DFT results

Calculations on a Ga atom (bonded to 6 O; 3.53 Å from the defect) at an O vacancy (charge 0; the missing O was bonded to 3 Ga and 1 Zn; nearest metals Ga at 1.6 Å, Ga at 1.8 Å, Ga at 2.1 Å, Zn at 2.7 Å and Ga at 3.5 Å) in amorphous Ga-Zn oxide (Ga:Zn = 5:1) with LAK on r2SCAN geometries (remark: such values missed their lab check; a learned potential made the glass) yield a ⁷¹Ga quadrupole coupling constant (C_Q) of 13.9 MHz.
Calculations on a Ga atom (bonded to 4 O; 3.36 Å from the defect) at an O vacancy (charge +2; the missing O was bonded to 3 Ga; nearest metals Ga at 2.7 Å, Ga at 2.7 Å, Ga at 3.3 Å, Zn at 3.3 Å and Ga at 3.3 Å) in amorphous gallium-zinc oxide (2:1 Ga:Zn) with HSE06 on r2SCAN geometries (remark: such values missed their lab check; a learned potential made the glass) yield a ⁷¹Ga quadrupole coupling constant (C_Q) of -29.2 MHz.
With r2SCAN, we obtain for a Ga atom (neighbours O at 1.85, 1.93, 1.95 and 2.05 Å; H at 1.65 Å; nearest metal Ga at 2.85 Å; 1.65 Å from the defect) at an O vacancy with two H 4.0 and 5.8 Å away (charge +2; as one H on metal and a hydroxyl; the missing O was bonded to 3 Ga; the metals nearest to the vacant site are Ga at 2.1 Å, Ga at 2.2 Å, Ga at 2.6 Å, Ga at 2.8 Å and Ga at 3.0 Å) in amorphous indium-gallium oxide (1:5 In:Ga) (remark: such values missed their lab check; a learned potential made the glass; includes a lasting rearrangement of the glass) a ⁷¹Ga quadrupole coupling constant (C_Q) of -15.9 MHz and a quadrupolar asymmetry parameter ηQ of 0.79.
With LAK on r2SCAN geometries, we obtain for a Ga atom (bonded to 4 O; 3.08 Å from the defect) at an O vacancy holding one H (charge -1; as H on metal; the missing O was bonded to 1 In and 2 Ga; nearest metals Ga at 1.6 Å, In at 1.7 Å, Ga at 2.1 Å, Ga at 3.2 Å and Ga at 3.8 Å) in amorphous In-Ga oxide (In:Ga = 1:2) (remark: such values missed their lab check; a learned potential made the glass; metals trap two of the electrons, and in HSE06 such forms are almost never as stable as charge +1) a ⁷¹Ga quadrupole coupling constant (C_Q) of 18.6 MHz.